Simulation summary

the gas-phase abstraction Nb((CH3)3CN)(N(CH3)2)3 + OH → Nb(CH3C(CH2)(CH3)N)(N(CH3)2)3 + H2O was studied in transition-state theory with Eckart tunneling on PBE0-D3(BJ)//ωB97X-D3(BJ) (remark: not checked against measurements; overstated, as the saddle lies below the reactants; the pair may be trapped as a complex), where its common logarithm of the high-pressure limiting rate coefficient in cm³ molecule⁻¹ s⁻¹ at 100 °C equals -10.3, its common logarithm of the high-pressure limiting rate coefficient in cm³ molecule⁻¹ s⁻¹ at 200 °C equals -10.8, its common logarithm of the high-pressure limiting rate coefficient in cm³ molecule⁻¹ s⁻¹ at 300 °C equals -11.2 and its common logarithm of the high-pressure limiting rate coefficient in cm³ molecule⁻¹ s⁻¹ at 400 °C equals -11.4. S_Si + H near the SiO<sub>2</sub>/Si(001) interface (model 3) (z = 3.7 Å into Si, with z = 0 at interface 1) was studied in HSE (remark: one site in one model; not checked against measurements), where its binding energy ΔE<sub>b</sub> at E<sub>F</sub> − E<sub>V</sub>(Si) = 0 (reference: H interstitial 8.3 Å into the Si, positive for a bound state) equals 1.53 eV, its binding energy E<sub>b</sub> vs. H_i located 8.3 Å into the Si (E<sub>F</sub> at mid-gap of Si, positive = bound) equals 2.10 eV and its E<sub>bind</sub> w.r.t. interstitial H lying 8.3 Å into the Si (ε<sub>F</sub> = E<sub>CBM</sub> of Si, positive if exothermic) equals 1.50 eV.